First-principles data

Al2TeO6 (Fddd, #70) by r²SCAN+rVV10 => volumetric mass density 4.85 g cm⁻³, E_hull (compound itself excluded from the hull) 88 meV atom⁻¹, cohesive energy per atom 5.38 eV atom⁻¹
kyanite-type Al2GeO5 by r²SCAN => volumetric mass density 4.43 g cm⁻³, E_hull (compound itself excluded from the hull) -7 meV atom⁻¹, cohesive energy per atom 5.90 eV atom⁻¹
CeSbH (P63/mmc, #194) by r²SCAN+rVV10 => volumetric mass density 7.24 g cm⁻³, E_hull (compound itself excluded from the hull) 51 meV atom⁻¹, cohesive energy per atom 4.02 eV atom⁻¹
PtCdSi (F-43m) by r²SCAN => volumetric mass density 9.91 g cm⁻³, cohesive energy per atom 4.02 eV atom⁻¹, total DOS at the Fermi energy 0.401 per eV per atom
InAu2Np (Fm-3m, #225) by r²SCAN => volumetric mass density 14.01 g cm⁻³, cohesive energy per atom 4.00 eV atom⁻¹, total DOS at the Fermi energy 0.48 per eV per atom
LaCoGe (Pnma) by r²SCAN => volumetric mass density 7.61 g cm⁻³, E_hull (compound itself excluded from the hull) 107 meV atom⁻¹, cohesive energy per atom 4.71 eV atom⁻¹, total DOS at the Fermi energy 0.46 per eV per atom
Ga2NbMg2B4 (P-3m1, #164) by r²SCAN => volumetric mass density 4.88 g cm⁻³, E_hull (compound itself excluded from the hull) 72 meV atom⁻¹, cohesive energy per atom 4.80 eV atom⁻¹, total DOS at the Fermi energy 0.29 per eV per atom
Ti3HfNd4O14 (R-3m, #166) by r²SCAN => volumetric mass density 6.61 g cm⁻³
Mg3Sc (Amm2, #38) by r²SCAN => volumetric mass density 2.11 g cm⁻³, E_hull (compound itself excluded from the hull) 32 meV atom⁻¹, cohesive energy per atom 2.29 eV atom⁻¹, total DOS at the Fermi energy 0.65 per eV per atom
dibarium silicide (Ba2Si) (Pnma, #62) by r²SCAN+rVV10 => volumetric mass density 4.44 g cm⁻³, E_hull (compound itself excluded from the hull) -40 meV atom⁻¹, cohesive energy per atom 3.56 eV atom⁻¹
sillimanite (Al2SiO5) (Pnma) by r²SCAN => volumetric mass density 3.24 g cm⁻³, E_hull (compound itself excluded from the hull) -2 meV atom⁻¹, cohesive energy per atom 6.46 eV atom⁻¹; vs expt.: density 3.25 g/cm³ (sillimanite, natural fibrous gem)
ZrCuSi2 (Imm2), no spin by r²SCAN => volumetric mass density 5.54 g cm⁻³, cohesive energy per atom 5.21 eV atom⁻¹, total DOS at the Fermi energy 0.334 per eV per atom
Sn3Ti5C3 (R3m, #160) by r²SCAN => volumetric mass density 6.37 g cm⁻³, cohesive energy per atom 5.84 eV atom⁻¹, total DOS at the Fermi energy 0.286 per eV per atom
cubic barium titanate (Pm-3m, #221) by r²SCAN => volumetric mass density 6.08 g cm⁻³, E_hull (compound itself excluded from the hull) 9 meV atom⁻¹, cohesive energy per atom 6.45 eV atom⁻¹; vs expt.: density 6.017 g/cm³ (cubic, above 393 K)
BaLi2GeS4 (I-42m, #121) by r²SCAN+rVV10 => volumetric mass density 3.28 g cm⁻³, E_hull (compound itself excluded from the hull) -24 meV atom⁻¹, cohesive energy per atom 4.19 eV atom⁻¹; vs expt.: density 3.303 g/cm³ (tetragonal, calculated from X-ray cell)
CaThIr (F-43m) by r²SCAN+rVV10 => volumetric mass density 9.53 g cm⁻³, E_hull (compound itself excluded from the hull) 250 meV atom⁻¹, cohesive energy per atom 5.84 eV atom⁻¹, total DOS at the Fermi energy 1.33 per eV per atom